Formula & Space group & System & Functional & Migration barrier for Bi by vacancies along the easiest path [eV] \\
\hline
Bi3Sr4 & I-43d, cubic & ion: Bi, by: vacancy, directions: 1 & r2SCAN+rVV10 (on a learned potential's structures, which DFT didn't relax again where its forces were small, with any size correction from that potential's own relaxations) & 1.15 \\